{"compound": "CrMo3Rh6", "space_group": "P21/m, no. 11", "method": "r²SCAN", "density of states at the Fermi energy [per eV per atom]": 0.68}
{"compound": "Al4CaSc", "space_group": "F-43m, no. 216", "method": "r²SCAN", "density of states at the Fermi energy [per eV per atom]": 0.54}
{"compound": "SrEu2SbI3", "space_group": "P4/mmm", "method": "r2SCAN+rVV10", "density of states at the Fermi energy [per eV per atom]": 0.013}
{"compound": "CaIn2Ni4Y2", "space_group": "C2/m, no. 12", "method": "r²SCAN", "density of states at the Fermi energy [per eV per atom]": 0.61}
{"compound": "AgCrIO6", "space_group": "P-31c, no. 163", "method": "r²SCAN", "density of states at the Fermi energy [per eV per atom]": 0.25}
{"compound": "BCo2GeY", "space_group": "I4mm, no. 107", "method": "r²SCAN", "density of states at the Fermi energy [per eV per atom]": 0.47}
{"compound": "InPd2Zr3", "space_group": "P4/mmm, no. 123", "method": "r²SCAN", "density of states at the Fermi energy [per eV per atom]": 0.79}
{"compound": "N2NiSc2", "space_group": "I4/mmm, no. 139", "method": "r²SCAN", "density of states at the Fermi energy [per eV per atom]": 0.15}
{"compound": "V17Zr2", "space_group": "R-3m, no. 166", "method": "r²SCAN", "density of states at the Fermi energy [per eV per atom]": 0.88}
{"compound": "In3SrZn2", "space_group": "C2/m, no. 12", "method": "r²SCAN", "density of states at the Fermi energy [per eV per atom]": 0.33}
{"compound": "Mo2SbSe2", "space_group": "P21/m, no. 11", "method": "r²SCAN", "density of states at the Fermi energy [per eV per atom]": 0.42}
{"compound": "BiGaIn5", "space_group": "P4/mmm, no. 123", "method": "r²SCAN", "density of states at the Fermi energy [per eV per atom]": 0.49}